With r2SCAN + T-matrix and Boltzmann transport, we obtain for W on C's site in 4H-SiC in P63mc (4H polytype, hexagonal (h) C site, neutral, W relaxed off the site, like an interstitial beside a vacancy, 1e20 defects/cm³) (remark: this method missed its lab check) a mean phonon-defect scattering rate from the mass change alone (2 THz) of 4.3 ns⁻¹, a mean phonon-defect scattering rate from the mass change alone (3 THz) of 52 ns⁻¹, a mean phonon-defect scattering rate from the mass change alone (4 THz) of 700 ns⁻¹, a mean phonon-defect scattering rate from the mass change alone (6 THz) of 140 ns⁻¹, a mean phonon-defect scattering rate from the mass change alone (8 THz) of 64 ns⁻¹ and a mean phonon-defect scattering rate from the mass change alone (12 THz) of 79 ns⁻¹.
Calculations on a C atom occupying an O lattice site (CO) in wurtzite zinc oxide in P63mc (neutral defect with 2 unpaired electrons, concentration 1 × 10²⁰ cm⁻³) with r2SCAN + T-matrix and Boltzmann transport (remark: this method missed its lab check; leaves out scattering by the defect's spin or reorientation; the change in the bonds probably reaches beyond the atoms calculated) yield a mean phonon-defect scattering rate from the mass change alone (1.5 THz) of 0.0029 ns⁻¹, a mean phonon-defect scattering rate from the mass change alone (2 THz) of 0.0089 ns⁻¹, a mean phonon-defect scattering rate from the mass change alone (3 THz) of 0.072 ns⁻¹ and a mean phonon-defect scattering rate from the mass change alone (4 THz) of 0.066 ns⁻¹.
With HSE06 (partly with r2SCAN force constants) + T-matrix and Boltzmann transport, we obtain for a Sb atom occupying a Si lattice site (SbSi) in β-silicon nitride (defect charge +1, concentration 1e20 cm⁻³, carrier-phonon scattering not included) (remark: the same calculation in r2SCAN missed its lab check on dopants that give free carriers; this method makes the pure crystal's conductivity far too high) a mean phonon-defect scattering rate from the mass change alone (2 THz) of 1.9 ns⁻¹, a mean phonon-defect scattering rate from the mass change alone (3 THz) of 19 ns⁻¹, a mean phonon-defect scattering rate from the mass change alone (4 THz) of 76 ns⁻¹, a mean phonon-defect scattering rate from the mass change alone (6 THz) of 190 ns⁻¹, a mean phonon-defect scattering rate from the mass change alone (8 THz) of 89 ns⁻¹ and a mean phonon-defect scattering rate from the mass change alone (12 THz) of 66 ns⁻¹.
Calculations on a Si atom occupying an As lattice site (SiAs) in ZB gallium arsenide (defect charge -1, concentration 1e20 cm⁻³, carrier-phonon scattering not included) with PBEsol (partly with r2SCAN force constants) + T-matrix and Boltzmann transport (remark: the same calculation in r2SCAN missed its lab check on dopants that give free carriers) yield a mean phonon-defect scattering rate from the mass change alone (0.5 THz) of 0.0059 ns⁻¹, a mean phonon-defect scattering rate from the mass change alone (1 THz) of 0.11 ns⁻¹, a mean phonon-defect scattering rate from the mass change alone (1.5 THz) of 0.75 ns⁻¹, a mean phonon-defect scattering rate from the mass change alone (2 THz) of 4.1 ns⁻¹, a mean phonon-defect scattering rate from the mass change alone (3 THz) of 15 ns⁻¹ and a mean phonon-defect scattering rate from the mass change alone (4 THz) of 4.1 ns⁻¹.
With r2SCAN + T-matrix and Boltzmann transport, we obtain for H on O's site in monoclinic HfO2 in P21/c (threefold O site, charge +1, no free-carrier scattering, 1e20 defects/cm³) (remark: this method missed its lab check on dopants that give free carriers; the host's anharmonic force constants fit less well than usual) a mean phonon-defect scattering rate from the mass change alone (1.5 THz) of 0.0082 ns⁻¹, a mean phonon-defect scattering rate from the mass change alone (2 THz) of 0.023 ns⁻¹, a mean phonon-defect scattering rate from the mass change alone (3 THz) of 0.10 ns⁻¹, a mean phonon-defect scattering rate from the mass change alone (4 THz) of 0.52 ns⁻¹, a mean phonon-defect scattering rate from the mass change alone (6 THz) of 6.9 ns⁻¹ and a mean phonon-defect scattering rate from the mass change alone (8 THz) of 27 ns⁻¹.
Calculations on a Ca atom occupying a Ga lattice site (CaGa) in indium gallium zinc oxide (ZnInGaO4) in R3m (ordered cell, defect charge -1, defect density 1e20 cm⁻³, scattering by free carriers not included) with r2SCAN + T-matrix and Boltzmann transport (remark: this method missed its lab check on dopants that give free carriers; the real, disordered material conducts heat much less well) yield a mean phonon-defect scattering rate from the mass change alone (0.5 THz) of 0.0010 ns⁻¹, a mean phonon-defect scattering rate from the mass change alone (1 THz) of 0.016 ns⁻¹, a mean phonon-defect scattering rate from the mass change alone (1.5 THz) of 0.080 ns⁻¹, a mean phonon-defect scattering rate from the mass change alone (2 THz) of 0.23 ns⁻¹, a mean phonon-defect scattering rate from the mass change alone (3 THz) of 0.43 ns⁻¹ and a mean phonon-defect scattering rate from the mass change alone (4 THz) of 1.8 ns⁻¹.
Calculations on Ge on Al's site in zinc-blende AlP in F-43m (charge +1, no free-carrier scattering, 1e20 defects/cm³) with HSE06 (partly with r2SCAN force constants) + T-matrix and Boltzmann transport (remark: the same calculation in r2SCAN missed its lab check on dopants that give free carriers) yield a mean phonon-defect scattering rate from the mass change alone (1 THz) of 0.11 ns⁻¹, a mean phonon-defect scattering rate from the mass change alone (1.5 THz) of 0.71 ns⁻¹, a mean phonon-defect scattering rate from the mass change alone (2 THz) of 3.4 ns⁻¹, a mean phonon-defect scattering rate from the mass change alone (3 THz) of 73 ns⁻¹, a mean phonon-defect scattering rate from the mass change alone (4 THz) of 67 ns⁻¹ and a mean phonon-defect scattering rate from the mass change alone (6 THz) of 38 ns⁻¹.
With HSE06 (partly with r2SCAN force constants) + T-matrix and Boltzmann transport, we obtain for Zr on In's site in zinc-blende InP in F-43m (charge +1, no free-carrier scattering, 1e20 defects/cm³) (remark: the same calculation in r2SCAN missed its lab check on dopants that give free carriers) a mean phonon-defect scattering rate from the mass change alone (0.5 THz) of 0.0019 ns⁻¹, a mean phonon-defect scattering rate from the mass change alone (1 THz) of 0.041 ns⁻¹, a mean phonon-defect scattering rate from the mass change alone (1.5 THz) of 0.36 ns⁻¹, a mean phonon-defect scattering rate from the mass change alone (2 THz) of 2.9 ns⁻¹ and a mean phonon-defect scattering rate from the mass change alone (3 THz) of 9.9 ns⁻¹.
With PBEsol (partly with r2SCAN force constants) + T-matrix and Boltzmann transport, we obtain for a Sb atom occupying an Al lattice site (SbAl) in alpha-aluminum oxide (defect charge -2, Sb in a relaxed off-site position, scattering by free carriers excluded, 1e20 defects per cm³) (remark: the same calculation in r2SCAN missed its lab check on dopants that give free carriers; the change in the bonds probably reaches beyond the atoms calculated) a mean phonon-defect scattering rate from the mass change alone (2 THz) of 1.4 ns⁻¹, a mean phonon-defect scattering rate from the mass change alone (3 THz) of 13 ns⁻¹, a mean phonon-defect scattering rate from the mass change alone (4 THz) of 140 ns⁻¹, a mean phonon-defect scattering rate from the mass change alone (6 THz) of 120 ns⁻¹, a mean phonon-defect scattering rate from the mass change alone (8 THz) of 72 ns⁻¹ and a mean phonon-defect scattering rate from the mass change alone (12 THz) of 39 ns⁻¹.
With r2SCAN + T-matrix and Boltzmann transport, we obtain for K on Mg's site in MgO in Fm-3m (charge -1, no free-carrier scattering, 1e20 defects/cm³) (remark: this method missed its lab check on dopants that give free carriers) a mean phonon-defect scattering rate from the mass change alone (2 THz) of 0.036 ns⁻¹, a mean phonon-defect scattering rate from the mass change alone (3 THz) of 0.22 ns⁻¹, a mean phonon-defect scattering rate from the mass change alone (4 THz) of 0.88 ns⁻¹, a mean phonon-defect scattering rate from the mass change alone (6 THz) of 12 ns⁻¹, a mean phonon-defect scattering rate from the mass change alone (8 THz) of 48 ns⁻¹ and a mean phonon-defect scattering rate from the mass change alone (12 THz) of 11 ns⁻¹.
With r2SCAN + T-matrix and Boltzmann transport, we obtain for an As atom occupying a B lattice site (AsB) in boron nitride (BN) in F-43m (electrically neutral, 1x10^20 defects/cc) (remark: this method missed its lab check) a mean phonon-defect scattering rate from the mass change alone (3 THz) of 0.75 ns⁻¹, a mean phonon-defect scattering rate from the mass change alone (4 THz) of 3.1 ns⁻¹, a mean phonon-defect scattering rate from the mass change alone (6 THz) of 41 ns⁻¹, a mean phonon-defect scattering rate from the mass change alone (8 THz) of 500 ns⁻¹, a mean phonon-defect scattering rate from the mass change alone (12 THz) of 100 ns⁻¹ and a mean phonon-defect scattering rate from the mass change alone (16 THz) of 63 ns⁻¹.
With r2SCAN + T-matrix and Boltzmann transport, we obtain for a Cu substitutional (CuC) in diamond (carbon) (neutral defect with 3 unpaired electrons, concentration 1 × 10²⁰ cm⁻³) (remark: this method missed its lab check; leaves out scattering by the defect's spin or reorientation) a mean phonon-defect scattering rate from the mass change alone (4 THz) of 1.0 ns⁻¹, a mean phonon-defect scattering rate from the mass change alone (6 THz) of 8.2 ns⁻¹, a mean phonon-defect scattering rate from the mass change alone (8 THz) of 61 ns⁻¹, a mean phonon-defect scattering rate from the mass change alone (12 THz) of 310 ns⁻¹, a mean phonon-defect scattering rate from the mass change alone (16 THz) of 81 ns⁻¹ and a mean phonon-defect scattering rate from the mass change alone (24 THz) of 75 ns⁻¹.